DFT results

When the Sb_Si defect 0.6 Å beneath the Ni-terminated (100) surface of δ-Ni2Si (axes b < a < c, Sb relaxes off the site) is calculated with rev-vdW-DF2 (remark: this method missed its lab check on pure metals; the clean slab may be magnetic), the ΔE_sub (Sb from SbH3(g) − 3/2 H2(g), Si to Si(s)) is -1.52 eV.
We ran TASK on r2SCAN geometries on 3C-SiC (F-43m) with In on 3.12% of the C sites (1.5×10²¹ cm⁻³) (periodic array of neutral dopants, at the undoped r2SCAN lattice, no spin-orbit coupling) (remark: not checked against measurements) and found that its calculated mean energy of the second-lowest majority-spin impurity band in the gap (above the valence band edge) is 1.74 eV, its calculated bottom of the second-lowest majority-spin impurity band in the gap (above the valence band edge) is 1.61 eV, its calculated top of the second-lowest majority-spin impurity band in the gap (above the valence band edge) is 1.96 eV, its filling of the second-lowest majority-spin impurity band in the gap is 100 %, its share on In of the second-lowest majority-spin impurity band in the gap is 31 % and its weight of the second-lowest majority-spin in-gap impurity band on the atoms neighboring In is 24 %.
When layered hexagonal (held flat) Al0.83Sc0.17N with Gd on 12.5% of the cation sites (stress-free, one quasi-random Al34Sc8Gd6N48 cell) is calculated with r2SCAN+rVV10, the effective coordination of N atoms is 4.2 and the mean bond length of nitrogen atoms is 2.011 Å.
When Si–O bond cleavage in Si(OH)3-OSi(OH)3 (a cluster model of SiO2) by F⁻ in aqueous solution (no further explicit waters, etchant at 1 mol/L, associative path) is calculated with r2SCAN-D4/SMD//B3LYP-D4 (remark: this method missed its lab check; with so few waters the separated reactants lie too high, so the etchant seems too reactive), the effective activation Gibbs energy at 25 °C (maximum rise above the lowest preceding minimum, reactants included) is 44.5 kJ/mol and the lg(k/s⁻¹) per bond from Eyring theory at 25 °C and c(etchant) = 1 mol/L is 5.0.
We ran HSE06 on r2SCAN geometries on an In atom (bonded to 6 O at 2.10 to 2.35 Å) in amorphous oxide with a metal composition of In:Ga:Zn = 2:1:1 (defect-free, quenched sample 5) (remark: such values missed their lab check, which had only other elements; a learned potential made the glass; the sign means little, as η is near 1) and found that its ¹¹⁵In nuclear quadrupole coupling constant (C_Q) is 220 MHz.
When N on O's site in a stack of monoclinic HfO2(001) between Ti3AlC(001) electrodes (4.6 Å from the electrode's outer plane at interface 1, in the monoclinic HfO2, at a site bonded to 3 Hf, 7.5×10¹³ per cm²) is calculated with HSE06 (remark: one site in one model; run without spin), the q at EF of the electrode is -1 e, the number of electrons donated to the metal gate by the defect, Bader partitioning is -0.24, the d(N–Hf), shortest bond of the N atom is 2.07 Å and the Bader charge on N is -1.80 e.
When P_N at the 180° domain wall parallel to (10-10) in hexagonal wurtzite AlN (the zigzag inversion boundary IDB*, charge 0, one defect per 93 Å² of wall) is calculated with r2SCAN+rVV10 (remark: not checked against measurements), the domain-wall binding energy of the defect (positive = bound) is 0.032 eV and the absolute energy difference between the two domains is 0.000 eV.
When a C atom (bonded to 2 H and 2 C; 1.9 Å above the adsorbate-free surface's top heavy atom) of intact adsorbed butanal on Ru(0001) with one hcp-bound O atom per four top-layer Ru atoms (2×2 periodicity) (coverage 0.99 per nm²) is calculated with r2SCAN ΔSCF on r2SCAN+rVV10 geometries (remark: not checked against measurements), the core-level C 1s binding-energy shift (relative to C bonded to 2 H and 2 C in gaseous butanal, 1.50 and 1.52 Å from its heavy neighbours, after adding the adsorbate-free surface's work function) is -1.70 eV, the initial-state part of the C 1s shift (relative to C bonded to 2 H and 2 C in gaseous butanal, 1.50 and 1.52 Å from its heavy neighbours, after adding the adsorbate-free surface's work function) is 0.56 eV and the final-state (screening) part of the C 1s shift (relative to C bonded to 2 H and 2 C in gaseous butanal, 1.50 and 1.52 Å from its heavy neighbours, after adding the adsorbate-free surface's work function) is -2.26 eV.
We ran ωB97M-V//ωB97X-D3(BJ) on the gas-phase reaction IrO2Br⁻ → IrO2⁻ + Br (remark: not checked against measurements) and found that its reaction energy for dissociation at 0 K is 2.03 eV.
We ran r2SCAN on an O atom (bonded to 3 Ga; 3.45 Å from the defect) at an O vacancy holding two H (charge +2; as one H on metal and a hydroxyl; the missing O was bonded to 3 Ga; nearest metals Ga at 1.8 Å, Ga at 1.9 Å, Ga at 2.2 Å, Ga at 2.8 Å and Ga at 2.9 Å) in amorphous Ga2O3 (remark: not checked against measurements; a learned potential made the glass; without the cell's charged background, about 0.2 eV higher per unit of positive charge; with the core hole its sign may differ) and found that its ΔEB(O 1s, initial state) with respect to the pristine-film O average is 0.28 eV and its change in the atom's initial-state O 1s binding energy on introducing the defect is 0.20 eV.
When P on Si's site next to a vacancy of Si in β-Si3N4 (P63/m) (in its lowest form at each charge) is calculated with r2SCAN (remark: not checked against measurements), the relaxation volume for q = -3, EF at the VBM is 3.4 Å³, the Ω_rel for q = -3 with EF at the conduction-band minimum is -3.6 Å³, the dE_f/dε_∥ ((001) biaxial strain, tension positive, charge state -3, EF = E_VBM) is -80 meV/%, the strain derivative of the defect formation energy for uniaxial stress along [100] (tensile strain positive), charge state -3, EF at the VBM, minimum over defect orientations is -136 meV/% and the upper limit over orientations of the formation energy vs. tensile strain slope, uniaxial stress along [100], charge -3, Fermi energy at the valence band edge is 97 meV/%.
When a C atom (bonded to 3 H and C; 2.5 Å above the adsorbate-free surface's top heavy atom) of intact adsorbed acetone on clean C54-TiSi2(001) (coverage 0.64 per nm²) is calculated with r2SCAN+rVV10 (remark: the thin slab distorts; the surface is metastable, as it has a lower form), the smallest bond length d(C–H) is 1.09 Å, the longest C–H bond is 1.11 Å and the r(C-C) is 1.52 Å.
When N on O's site next to a vacancy of O in InGaZnO4 (P2/m) (with its cations ordered, on the O site with 2 Ga + 2 Zn neighbours at a mean 2.03 Å and the O site with 3 In + 1 Zn neighbours at a mean 2.12 Å, net spin 0 μB at charge +3 and 1 μB at charge +2) is calculated with HSE06 (remark: one charge is never the lowest (negative U); a lower electronic state was found; the pair isn't bound at some charges; an unsure charge correction; one vibration describes it poorly; such barriers missed their lab check, and real ones can be far lower), the Eb,p (classical, CC diagram, q = +2 before capture) is 1.04 eV.
We ran scalar-relativistic r2SCAN on a neutral Be atom interacting with a neutral Nb atom in vacuum (lowest electronic state found, spin-unrestricted) and found that its mean-square total spin ⟨S²⟩ at a distance of 1.4 Å is 0.94, its mean-square total spin ⟨S²⟩ at a distance of 1.5 Å is 0.97, its mean-square total spin ⟨S²⟩ at a distance of 1.6 Å is 4.02, its mean-square total spin ⟨S²⟩ at a distance of 1.8 Å is 9.04, its mean-square total spin ⟨S²⟩ at a distance of 2 Å is 9.05 and its mean-square total spin ⟨S²⟩ at a distance of 2.2 Å is 9.07.
When the gas-phase dissociative ionization e⁻ + NMe2Pr → (CH3)2NCH2CH2 + CH3⁺ + 2 e⁻ (parent molecule: N,N-dimethylpropylamine) is calculated with ωB97M-V//ωB97X-D3(BJ), the Eth (thermochemical, 0 K) is 13.52 eV.
We ran harmonic transition-state theory on RPBE//rev-vdW-DF2 on splitting of chemisorbed AlH(CH3)I into adsorbed AlH(CH3) and an iodine adatom on Al-terminated Al3Ti(110) and found that its log10 of the forward rate constant in s⁻¹ at 200 °C is 11.3, its log10 of the forward rate constant in s⁻¹ at 300 °C is 11.4, its log10 of the forward rate constant in s⁻¹ at 400 °C is 11.5, its log10 of the backward rate constant in site⁻¹ s⁻¹ at 300 °C and unit coverages is 11.2 and its log10 of the probability of reaction per surface impingement from the gas at 300 °C is 0.0.